First-principles data

rhombohedral CdCoO<sub>2</sub> (space group R3m); LDA (remark: not the ground state); net magnetization 0.73 μ_B/atom
NbMnC (space group Pnc2), +2.4% uniaxial strain along [001]; PBEsol; net magnetization 0.51 μ_B/atom
RhMn (space group Pm-3m); PBEsol; net magnetization 2.02 μ_B/atom
orthorhombic CoFe (space group Cmmm); r²SCAN; net magnetization 2.34 μ_B/atom; vs measured: CoFe (CsCl type (B2), Pm-3m): saturation moment per atom = 2.35 μB (atomically ordered)